AsLi2O6Sb in R3 by r2SCAN => effective mass of electrons 0.49 m0
InGaAl5PAs6 in Cm by PBE => effective mass of electrons 0.09 m0
Al4AsP3 in P-43m by PBEsol => effective mass of electrons 0.29 m0
α-CsI3Pb in Pm-3m by PBE => effective mass of electrons 0.18 m0
BiGe2Sb3Te8 in Pm, ultrathin sheet, thickness 1 layer by LDA (remark: doubtful: the gap is so narrow that the bands may be inverted) => effective mass of electrons 0.09 m0
La3YGe2I4 in Pm by PBE+D3(BJ) (remark: doubtful: the gap is so narrow that the bands may be inverted) => effective mass of electrons 0.31 m0
Al2GaInO8Zn2 in Cm by PBE => effective mass of electrons 0.25 m0
CsRbAgInCl6 in F-43m by PBE => effective mass of electrons 0.27 m0
AlIn4N6Sc in Pm by PBEsol => effective mass of electrons 0.13 m0
ClCu2I in Pmc21 by PBE => effective mass of electrons 0.19 m0
B2CSe, sheet by r2SCAN+rVV10 => effective mass of electrons 0.42 m0
AlGaIn4N8Sc2 in Amm2 by PBE => effective mass of electrons 0.12 m0
InSiGeNbO8 in I-4m2 by mBJ => effective mass of electrons 2.44 m0
GeO6Ti2 in C2 by r2SCAN (remark: doubtful) => effective mass of electrons 1.91 m0
Ba4SeS3 in Pm-3m by PBE => effective mass of electrons 0.44 m0
BaCaMo2O8 in I-4 by PBE (remark: doubtful) => effective mass of electrons 2.31 m0
NaH3SeO5 in Cc by LDA => effective mass of electrons 0.62 m0
Al3GaMg6O12 in Cm by PBE => effective mass of electrons 0.33 m0
orthorhombic GeS, ultrathin sheet, N = 4 layers by PBE (remark: doubtful) => effective mass of electrons 0.31 m0
Ge2HfO16Si2Sn3 in P1 by PBEsol => effective mass of electrons 0.58 m0
Al3AsP2O12 in C2 by revPBE+D3(BJ) => effective mass of electrons 0.99 m0
Al2LaLu5O12 in Cm by r2SCAN => effective mass of electrons 0.41 m0
CdGeO6SnZn in R3 by r2SCAN => effective mass of electrons 0.22 m0
AlAs2Ga2Sb in I-4m2 by PBE (remark: doubtful: the gap is so narrow that the bands may be inverted) => effective mass of electrons 0.02 m0